Computed values

harmonic transition-state theory on rev-vdW-DF2 predicts that Mo(C2H5)Cl4* → MoCl4* + C2H5* on Mo(110) (remark: this method missed its lab check on barriers; only an estimate, as no saddle converged; a reactant or product has no intact minimum) has a lg(k_rev/s⁻¹) at 300 °C, site-normalised, unit coverages of -4.1.